Simulation summary

compound	symmetry	theory	result
Ce2N6NdY3	C2/m	r²SCAN	energy of formation -1.80 eV/atom
NiO4PtZn	Imma	r2SCAN+U	elastic constant (C11) 233 GPa; elastic constant (C12) 119 GPa; elastic constant (C13) 139 GPa; elastic constant (C22) 340 GPa; elastic constant (C23) 148 GPa; elastic constant (C33) 233 GPa